Simulation summary

| Formula | Symmetry | Case | Theory | Remark | Result | observed |
|---|---|---|---|---|---|---|
| cubic PdCuGa2 | Fm-3m | - | RPA@r2SCAN | - | energy of formation -0.3 eV per atom | - |
| tetragonal CdNi2Ga | P4/mmm | lattice fixed to that of MgNi2Ga | PBEsol | - | resistivity from phonons at 300 K (in the basal plane) 7.708 μΩ cm; resistivity from phonons at 300 K (along c) 10.00 μΩ cm; electron-phonon coupling constant λ 0.320; electrons' mean free path at 300 K 11.37 nm | - |
| triclinic InSb2S | P-1 | - | PBEsol | without LO-TO splitting | top optical phonon 245 cm⁻¹ | - |
| B5N2P2As | I-4m2 | at 5 GPa | GFN1-xTB (tight binding) | - | volume 10 Å³ per atom | - |
| rhombohedral ordered Mg0.5Zn0.5SnO3 | R3 | - | MACE-MPA-0 (machine-learned potential) | without LO-TO splitting | top optical phonon 596 cm⁻¹ | - |
| zinc-blende CdSe | F-43m | +1.5% uniaxial strain along [111] | Stillinger-Weber (force field) | - | energy relative to the unstrained cell 1.693 meV/atom; uniaxial stress, positive in tension 1.309 GPa | - |
| cubic Sr2AuP | Fm-3m | - | r2SCAN+D3(BJ) | - | energy of formation -1.1 eV per atom | - |
| tetragonal CuHg2AlS4 | I-42m | - | OFR2 | - | computed smallest direct gap 0.356 eV | - |
| SrMgZn2 | R-3m | - | r2SCAN | - | energy of formation -0.2 eV per atom | - |
| hexagonal ScZrSnN | P-6m2 | - | r2SCAN | - | resistivity at 300 K 27 μΩ cm | - |
| hexagonal ZnWN2 | P6_3/mmc | -2.25% isotropic strain within the (10-10) plane | MN12-SX | - | computed band gap 1.2 eV | - |
| Sc3Cu2Zn3 | P-62m | - | r2SCAN | - | energy of formation -0.3 eV per atom | - |
| YNi4Cu | F-43m | - | HSE06 | - | computed band gap 0.0 eV | - |
| tetragonal In2AlNSb2 | I-4m2 | - | HSE06 | without LO-TO splitting | top optical phonon 379 cm⁻¹ | - |
| tetragonal BeCdO2 | I-42d | -1% [100] uniaxial strain | PBEsol | - | energy relative to the unstrained cell 0.439 meV/atom; uniaxial stress, positive in tension -1.303 GPa | - |
| monoclinic SnPbMg2SeTe3 | Pm | - | r2SCAN+rVV10 | - | hole mass (harmonic mean over directions) 0.573 m_e | - |
| orthorhombic YCuSnSe3 | Ama2 | - | r2SCAN | - | mean electronic relative permittivity 9.290; long-wavelength refractive index (mean over directions) 3.048 | - |
| trigonal SrMg5P4 | P-3m1 | - | TPSS | - | computed band gap 1.3 eV | - |
| wurtzite cadmium(II) sulfide | - | +1.5% uniaxial deformation along [1-100], cell otherwise fixed | HSE06 | - | computed band gap 1.9 eV | unstrained CdS (wurtzite, P63mc): band gap 2.5 eV |
| orthorhombic ordered Zr2Si0.5Ge0.5 | Imma | - | PET-OMat-S (machine-learned potential) | without LO-TO splitting | top optical phonon 310 cm⁻¹ | - |
| rhombohedral ordered Ga0.6Al0.4P0.8Sb0.2 | R3m | - | HSE06 | - | volume 22 Å³ per atom | - |
| hexagonal InGaO3 | - | - | HSE06+BSE | - | refractive index at 589 nm with excitons 2.112 | - |
| monoclinic BiSbTi4O11 | Cm | - | DD-RSH-CAM+SOC | - | computed band gap 3.8 eV | - |
| ScPt2In | P63/mmc | - | PET-OMat-S (machine-learned potential) | - | elastic constant C44 19.22 GPa; Poisson's ratio (Hill average) 0.394; longitudinal speed of sound in a polycrystal 3.828 km/s; transverse speed of sound in a polycrystal 1.599 km/s; elastic Debye temperature 201.2 K | - |